DFT results

1. hexagonal La2O3 (P-3m1), In on La's site: r2SCAN Bader charge of the In atom (defect charge +2) 1.87 e, Bader charge of the In atom (defect charge 0) 1.83 e, Bader charge of the In atom (defect charge -2) 0.76 e